Task: estimate the r2SCAN+rVV10 result for a polar o-phase (Pca21) Hf$_{0.5}$Zr$_{0.5}$O$_2$ (001) film with 2 layers of metal ions and vacuum on both sides (polar c axis, alternating Hf/Zr planes, 1 × (F⁻ added to the positive face, O → F on the negative face) per 26 Å² surface cell) (remark: not checked against measurements; it may have no barrier to the lower form; only metastable).
Answer: mean bond length of F bound to 1 cation (at the polarization's positive face) 1.94 Å, mean Bader charge of F bound to 1 cation (at the polarization's positive face) -0.73 e, ⟨M–O⟩ bond length of 2-coordinated O at the positive polar (P⁺) termination 1.97 Å, mean Bader partial charge on oxygen atoms bridging 2 cations at the face toward which the polarization points -1.25 e, ⟨M–O⟩ bond length of 3-coordinated O at the positive polar (P⁺) termination 2.17 Å and mean Bader partial charge on oxygen atoms bridging 3 cations at the face toward which the polarization points -1.26 e

Q: What does r2SCAN+rVV10 give for a polar o-phase (Pca21) HfO$_2$ (101) film with 6 layers of metal ions and vacuum on both sides (spontaneous polarization along c, positive termination gains 1 F⁻ and negative termination has 1 O swapped for F, both per 36 Å²) (remark: not checked against measurements)?
A: The mean bond length of F bound to 1 cation (at the polarization's positive face) is 1.93 Å, the mean Bader charge of F bound to 1 cation (at the polarization's positive face) is -0.73 e, the ⟨M–O⟩ bond length of 2-coordinated O at the positive polar (P⁺) termination is 2.00 Å, the mean Bader partial charge on oxygen atoms bridging 2 cations at the face toward which the polarization points is -1.27 e, the ⟨M–O⟩ bond length of 3-coordinated O at the positive polar (P⁺) termination is 2.12 Å and the mean Bader partial charge on oxygen atoms bridging 3 cations at the face toward which the polarization points is -1.31 e.

Q: What does r2SCAN+rVV10 give for a free-standing (011) film of 8 cation layers cut from polar orthorhombic (Pca21) ZrO2 (polar axis c, with 1 × (O replaced by 2 F) on each face per 38 Å² cell, faces named by its polarization as cut) (remark: not checked against measurements; the film left that phase as it relaxed, and what it became depends on the search)?
A: The mean bond length of F bound to 1 cation (at the polarization's positive face) is 1.91 Å, the mean Bader charge of F bound to 1 cation (at the polarization's positive face) is -0.70 e, the ⟨M–F⟩ bond length of 2-coordinated F at the positive polar (P⁺) termination is 2.19 Å, the mean Bader partial charge on fluorine atoms bridging 2 cations at the face toward which the polarization points is -0.80 e, the ⟨M–O⟩ bond length of 3-coordinated O at the positive polar (P⁺) termination is 2.11 Å and the mean Bader partial charge on oxygen atoms bridging 3 cations at the face toward which the polarization points is -1.30 e.

Task: estimate the r2SCAN+rVV10 result for a substrate-free SnO$_2$ film (tetragonal rutile, P42/mnm) with (101) orientation and 6 layers of cations (1 HF(ads) per side per cell, cell area 27 Å²) (remark: not checked against measurements).
Answer: mean F–cation distance for F atoms bonded to 1 cation at the surface 1.97 Å, ⟨q$_{Bader}$⟩ for surface F coordinated by 1 cation -0.74 e, average surface M–O_2c bond length 1.97 Å, average Bader charge of surface O_2c -1.21 e, average surface M–O_3c bond length 2.09 Å and average Bader charge of surface O_3c -1.29 e

Task: estimate the r2SCAN+rVV10 result for a free-standing wurtzite (P6_3mc) ZnO(11$\bar{2}$0) slab with 10 cation layers (3 HF(ads) per side per cell, cell area 29 Å²) (remark: not checked against measurements).
Answer: mean F–cation distance for F atoms bonded to 1 cation at the surface 1.92 Å, ⟨q$_{Bader}$⟩ for surface F coordinated by 1 cation -0.77 e, average surface M–F_2c bond length 2.07 Å, average Bader charge of surface F_2c -0.79 e, average surface M–F_3c bond length 2.13 Å and average Bader charge of surface F_3c -0.79 e

Q: What does r2SCAN+rVV10 give for a suspended 8-cation-layer-thick TiO$_2$ membrane cut parallel to the (100) plane of anatase (I41/amd) (double-sided adsorption, 4 HF per side per (2×1) cell of 72 Å²) (remark: not checked against measurements)?
A: The mean F–cation distance for F atoms bonded to 1 cation at the surface is 1.80 Å, the ⟨q$_{Bader}$⟩ for surface F coordinated by 1 cation is -0.65 e, the average surface M–F_2c bond length is 2.01 Å, the average Bader charge of surface F_2c is -0.73 e, the average surface M–O_2c bond length is 1.83 Å and the average Bader charge of surface O_2c is -1.04 e.